| crystal | case | theory | remark | result |
|---|---|---|---|---|
| clean Si(100)-p(2×2) with buckled dimers | one impact of a neutral 25 eV Ne atom, θ_i = 0° from the normal, aim point 0.1 Å off the topmost Si, impact parameter b = 0.10 Å (top Si) and 1.82 Å (Si, 1.4 Å deep), T_slab = 0 K, depth = 0 at the topmost host atom, positive downward | r2SCAN molecular dynamics | the slab is thin for this impact; one trajectory, not a mean | projectile depth position (t = 0.8 fs) -3.27 Å; projectile depth position (t = 5.1 fs) -2.62 Å; projectile depth position (t = 9.3 fs) -1.97 Å; projectile depth position (t = 13.8 fs) -1.33 Å; projectile depth position (t = 17.1 fs) -0.98 Å; projectile depth position (t = 29.6 fs) -0.98 Å |
| SiO2 (amorphous, 1.4 free OH/nm²) | one impact of a neutral 50 eV Ar atom, incident along the normal, aimed at a point 0.1 Å from the highest Si atom, on a line that passes 1.28 Å from O at the top and 1.96 Å from H 0.1 Å above the top, slab at 0 K, depths below the host's highest atom, negative above it | r2SCAN molecular dynamics | the slab is thin for this impact; one trajectory, not a mean; a learned potential made the glass | projectile depth position (t = 0.8 fs) -3.07 Å; projectile depth position (t = 5 fs) -2.42 Å; projectile depth position (t = 9.2 fs) -1.78 Å; projectile depth position (t = 13.6 fs) -1.13 Å; projectile depth position (t = 18.4 fs) -0.50 Å; projectile depth position (t = 20.9 fs) -0.27 Å |